Calculated properties

B3LYP-D4/C-PCM predicts that the transition state in the aqueous cleavage of the Si-Cl bond of Si(OSiH3)3-Cl (a cluster model of SiO2 with leftover Cl) by HF (3 further explicit waters, etchant at 1 mol/L, direct path with no adduct; at this point: Si-F forms, Si-Cl breaks and H transfer) has a Si–Cl distance to the leaving group of 2.151 Å, a magnitude of the imaginary frequency ν‡ of 189 cm-1, a forming Si–F bond distance of 2.259 Å and an entering group–reaction centre–leaving group angle of 179 deg. ωB97X-D3(BJ) predicts that the transition structure for the gas-phase conversion of SiCl(CH3)3 and Si(CH3)(OSiH3)3 into Si(CH3)4 and SiCl(OSiH3)3 (singlet path, step 2 of 2; second reactant: a molecular model of a methyl; surface modeled: a low-k organosilicate) (remark: another of the model's groups binds in the highest saddle, which may lie too low) has a distance between the Si and Cl atoms whose bond is broken in the reaction of 3.84 Å, a MBO(Si–Cl) for the bond broken during the reaction of 0.02, a distance between the Si and C atoms whose bond is broken in the reaction of 2.23 Å, a MBO(Si–C) for the bond broken during the reaction of 0.51, a silicon–carbon distance for the bond that the reaction forms of 1.92 Å and a MBO(Si–C) for the bond formed during the reaction of 0.93. ωB97X-D3(BJ) predicts that the transition state of the gas-phase ligand exchange HfCl4 + SiH3N(CH3)2 → Hf(N(CH3)2)Cl3 + SiH3Cl (reaction path with spin multiplicity 1) has a forming Si–Cl bond length of 2.15 Å and a Mayer bond order of the incipient Si···Cl bond of 0.86. B3LYP-D4/C-PCM gives the transition state in the aqueous cleavage of the Si-Cl bond of SiH(SiH3)2-Cl (a cluster model of silicon after a halogen's etch) by acid hydrolysis with H3O⁺ (3 further explicit waters, etchant at 1 mol/L, direct path with no adduct; at this point: Si-O forms and Si-Cl breaks) a Si–Cl distance to the leaving group of 2.919 Å, a magnitude of the imaginary frequency ν‡ of 88 cm-1, a forming Si–O bond distance of 1.889 Å and an entering group–reaction centre–leaving group angle of 153 deg. B3LYP-D4/C-PCM gives the second transition state in the aqueous cleavage of the Si-Cl bond of Si(OSiH3)3-Cl (a cluster model of SiO2 with leftover Cl) by acid hydrolysis with H3O⁺ (3 further explicit waters, etchant at 1 mol/L, associative path; at this point: Si-Cl breaks and H transfer) a Si–Cl distance to the leaving group of 2.613 Å and a magnitude of the imaginary frequency ν‡ of 44 cm-1. ωB97X-D3(BJ) gives the gas-phase oxidative addition Ir(MeCp) + SiH2Cl2 → Ir(SiH2Cl)(MeCp)Cl a Si–Cl distance in the product (broken bond) of 3.15 Å, a product Mayer bond order for the broken silicon–chlorine bond of 0.05, a new Ir–Si bond length in the product of 2.34 Å, a Mayer bond order (MBO) of the newly formed Ir–Si bond in the product of 0.98, a new Ir–Cl bond length in the product of 2.26 Å and a Mayer bond order (MBO) of the newly formed Ir–Cl bond in the product of 0.91. ωB97X-D3(BJ) predicts that gaseous SiCl3(SH) (name: trichloro(sulfanyl)silane) has a Si(center)–Cl(ligand) distance of 2.023 Å, a Si–S interatomic distance of 2.097 Å, a smallest angle subtended at silicon by two bonded chlorine atoms of 107 deg, a max. bond angle Cl-Si-Cl of 110 deg, a smallest ∠(Cl–Si–S) of 106 deg and a largest Cl–Si–S bond angle of 112 deg. ωB97X-D3(BJ) gives the gas-phase reaction SiCl(CH3)3 + Si(NH2)(OSiH3)3 → Si(CH3)3(NHSi(OSiH3)3) + HCl (second reactant: a molecular model of an amino group on oxide; surface modeled: silicon oxynitride) a d(Si-Cl) for the reacting bond of reactant 1 of 2.08 Å, a Mayer bond order (MBO) of the reactive Si–Cl bond in the first reactant of 1.09, an atomic charge of Si in the first reactant from Hirshfeld population analysis of 0.39 e, a length of the reacting H–N bond in the second reactant of 1.01 Å and a Mayer bond order of the reacting H-N bond in the second reactant of 0.93. ωB97X-D3(BJ) gives the SiCl4 + SiH4 → SiHCl3 + SiH3Cl TS (ligand exchange, gas phase) (reaction path with spin multiplicity 1) a forming Si–Cl bond length of 2.37 Å and a Mayer bond order of the incipient Si···Cl bond of 0.56. ωB97X-D3(BJ) gives the transition structure for the gas-phase conversion of SiCl(CH3)3 and SiH3OH into Si(CH3)3(OSiH3) and HCl (singlet path; second reactant: a molecular model of a lone silanol, in its smallest model; surface modeled: silica) a Si-Cl distance (breaking bond) of 2.37 Å, a Mayer bond order of the scissile silicon–chlorine bond of 0.71, a H-O distance (breaking bond) of 0.99 Å, a Mayer bond order of the scissile hydrogen–oxygen bond of 0.82, a forming Si–O bond length of 2.04 Å and a Mayer bond order of the incipient Si···O bond of 0.49. ωB97X-D3(BJ) predicts that the gas-phase reaction SiCl(CH3)3 + Si(NH2)4 → Si(CH3)3(NHSi(NH2)3) + HCl (second reactant: a molecular model of an amino group; surface modeled: silicon nitride) has a d(Si-Cl) for the reacting bond of reactant 1 of 2.08 Å, a Mayer bond order (MBO) of the reactive Si–Cl bond in the first reactant of 1.09, an atomic charge of Si in the first reactant from Hirshfeld population analysis of 0.39 e, a length of the reacting H–N bond in the second reactant of 1.01 Å and a Mayer bond order of the reacting H-N bond in the second reactant of 0.95. ωB97X-D3(BJ) predicts that an intermediate minimum on the potential energy surface for the gas-phase oxidative addition Pt(CH3)2 + SiH2Cl2 → Pt(SiH2Cl)(CH3)2Cl (2S+1 = 1, both reactant-side and product-side bonds present) has a distance between the Si and Cl atoms whose bond is broken in the reaction of 2.10 Å, a MBO(Si–Cl) for the bond broken during the reaction of 1.03, a platinum–silicon distance for the bond that the reaction forms of 2.29 Å, a MBO(Pt–Si) for the bond formed during the reaction of 0.76, a platinum–chlorine distance for the bond that the reaction forms of 2.63 Å and a MBO(Pt–Cl) for the bond formed during the reaction of 0.20. ωB97X-D3(BJ) gives the transition state of the gas-phase reaction SiCl(CH3)3 + Si(OSiH3)3 → Si(CH3)3 + SiCl(OSiH3)3 (doublet path; second reactant: a molecular model of an E′ centre, which is a threefold Si with an unpaired electron; surface modeled: silica) a Si-Cl distance (breaking bond) of 2.58 Å, a Mayer bond order of the scissile silicon–chlorine bond of 0.40, a forming Si–Cl bond length of 2.46 Å and a Mayer bond order of the incipient Si···Cl bond of 0.50. B3LYP-D4/C-PCM gives the second intermediate in the aqueous cleavage of the Si-Cl bond of SiCl2(OH)-Cl by water (helped by HF) (3 further explicit waters, etchant at 1 mol/L, associative path; at this point: adduct) a Si–Cl distance to the leaving group of 2.188 Å. PBE0-D3(BJ) predicts that gaseous SiCl3(hmds) (hmds: bis(trimethylsilyl)amido) has a Si-Cl bond length (central atom to ligand) of 2.043 Å, a Si-N bond length (central atom to ligand) of 1.688 Å, an intrinsic atomic orbital charge on the central Si of 1.23 e and a net atomic charge of the central silicon atom by Bader partitioning of 3.01 e. ωB97X-D3(BJ) predicts that vapor-phase SiCl2 insertion into a bond of SiH2Cl2 producing SiH2ClSiCl3 has a d(Si-Cl) for the reacting bond of reactant 1 of 2.04 Å, a Mayer bond order (MBO) of the reactive Si–Cl bond in the first reactant of 1.18 and an atomic charge of Si in the first reactant from Hirshfeld population analysis of 0.35 e. ωB97X-D3(BJ) gives the transition state for the gas-phase silylation reaction PtCl2(CO)2 + Si2H6 → Pt(SiH3)Cl(CO)2 + SiH3Cl (elementary reaction 1 of 2 in the spin-singlet route) a silicon–chlorine distance for the bond that the reaction forms of 3.07 Å and a MBO(Si–Cl) for the bond formed during the reaction of 0.06. ωB97X-D3(BJ) gives the transition state for the gas-phase silylation reaction TaCl5 + Si2Cl6 → Ta(SiCl3)Cl4 + SiCl4 (reaction path with spin multiplicity 1) a forming Si–Cl bond length of 2.13 Å and a Mayer bond order of the incipient Si···Cl bond of 0.92. ωB97X-D3(BJ) gives the transition structure for the gas-phase conversion of HCl and SiF(OSiH3)3 into HF and SiCl(OSiH3)3 (singlet path; second reactant: a molecular model of a fluoride; surface modeled: silica) a forming Si–Cl bond length of 2.44 Å and a Mayer bond order of the incipient Si···Cl bond of 0.62. ωB97X-D3(BJ) gives the SiCl(CH3)3 + Si2H6 → SiH(CH3)3 + SiH3SiH2Cl TS (ligand exchange, gas phase) (reaction path with spin multiplicity 1) a Si-Cl distance (breaking bond) of 2.67 Å, a Mayer bond order of the scissile silicon–chlorine bond of 0.36, a Si-H distance (breaking bond) of 1.57 Å, a Mayer bond order of the scissile silicon–hydrogen bond of 0.53, a forming Si–H bond length of 1.65 Å and a Mayer bond order of the incipient Si···H bond of 0.41. ωB97X-D3(BJ) gives the gas-phase oxidative-addition pathway from Rh(CH2CHCH2)(CO)2 + SiH2Cl2 to Rh(CH2CHCH2)(SiH2Cl)Cl(CO)2 (remark: a species has a lower, rearranged form) a Si–Cl distance in the product (broken bond) of 2.74 Å, a product Mayer bond order for the broken silicon–chlorine bond of 0.18, a new Rh–Si bond length in the product of 2.33 Å, a Mayer bond order (MBO) of the newly formed Rh–Si bond in the product of 0.80, a new Rh–Cl bond length in the product of 2.38 Å and a Mayer bond order (MBO) of the newly formed Rh–Cl bond in the product of 0.80. ωB97X-D3(BJ) gives the homogeneous gas reaction WOCl4 + SiH2Cl2 → W(SiH2ClO)Cl5 (addition route) a Si–Cl distance in the product (broken bond) of 4.05 Å, a product Mayer bond order for the broken silicon–chlorine bond of 0.00, a new W–Cl bond length in the product of 2.28 Å, a Mayer bond order (MBO) of the newly formed W–Cl bond in the product of 1.15, a new Si–O bond length in the product of 1.66 Å and a Mayer bond order (MBO) of the newly formed Si–O bond in the product of 0.96. ωB97X-D3(BJ) predicts that the gas-phase abstraction pathway from SiCl4 + H to SiCl3 + HCl has a d(Si-Cl) for the reacting bond of reactant 1 of 2.02 Å, a Mayer bond order (MBO) of the reactive Si–Cl bond in the first reactant of 1.25 and an atomic charge of Si in the first reactant from Hirshfeld population analysis of 0.34 e. ωB97X-D3(BJ) predicts that the gas-phase oxidative-addition pathway from Ru(CH2CHCHCH2)(CO)2 + SiH2Cl2 to Ru(CH2CHCHCH2)(SiH2Cl)Cl(CO)2 has a Si–Cl distance in the product (broken bond) of 2.58 Å, a product Mayer bond order for the broken silicon–chlorine bond of 0.33, a new Ru–Si bond length in the product of 2.41 Å, a Mayer bond order (MBO) of the newly formed Ru–Si bond in the product of 0.69, a new Ru–Cl bond length in the product of 2.40 Å and a Mayer bond order (MBO) of the newly formed Ru–Cl bond in the product of 0.75.